Simulation summary

| Formula | Case | Functional | Remark | O 1s binding energy shift referenced to the average in defect-free monoclinic HfO2(010) at 3–5.5 Å from the metal [eV] |
|---|---|---|---|---|
| metal-insulator-metal stack of monoclinic (010) HfO2 with (001) TiN electrodes | O atom (bonded to 3 Hf at 2.02 to 2.13 Å; 2.7 Å from the defect's centre; 4.5 Å into the monoclinic HfO2(010) from the electrode's outer plane) at interstitial C (2.1 Å into the monoclinic HfO2(010) from the electrode's outer plane) in a stack | LAK ΔSCF on r2SCAN geometries | atoms' shifts narrowly missed their lab check; one small model of the interface; the stack has a lower, rebuilt form; includes a wider rearrangement of the stack; atoms move off their sites; the shift's zero is unsure by a few tenths of an eV | -0.77 |